Crystal, Symmetry, Method, Remark, InSb2Te–InBi2Te mixing energy (P-1 endmembers as reference) [meV atom⁻¹]
Bi3In2SbTe2, "P1, no. 1", DFT-HSE06, doubtful: it includes the strain energy of another functional's geometry, -0.176